Calculated properties

monoclinic indium gallium zinc oxide (InGaZnO4) (space group P2/m, no. 10), H_{i}–O_{i} complex, cation-ordered structure, total magnetic moment 1 μB for q = 0 and 0 μB for q = -1 by DD-r²SCAN (remark: one charge is never the lowest (negative U); such values missed their lab check) -> Franck–Condon shift dFC in charge state 0, from the geometry of charge state -1 1.20 eV, Huang-Rhys parameter for charge state 0, from the relaxed geometry of charge state -1 52, effective vibrational quantum ħΩ at charge 0 along the generalized coordinate Q between charge states 0 and -1 19 meV, Franck–Condon shift dFC in charge state -1, from the geometry of charge state 0 1.76 eV, Huang-Rhys parameter for charge state -1, from the relaxed geometry of charge state 0 53, effective vibrational quantum ħΩ at charge -1 along the generalized coordinate Q between charge states 0 and -1 30 meV
the reaction Al(acac)(CH3)* → Al(CH3)* + acac* on Al/Co-terminated CoAl(110), acac: acetylacetonate by RPBE//rev-vdW-DF2 (remark: the program warned about an electronic state; the saddle has no imaginary mode on a rigid slab; DFT didn't follow the whole path) -> activation barrier relative to the adsorbed reactant 0.88 eV